Computed values

DD-r2SCANH predicts that Si7C7H9 in C2/m has a lowest direct band-to-band transition energy minus band gap in DD-r2SCANH of 0.00 eV. DD-r2SCANH with spin-orbit coupling predicts that K2BiS2 in P21/c has a lowest direct band-to-band transition energy minus band gap in DD-r2SCANH of 0.00 eV.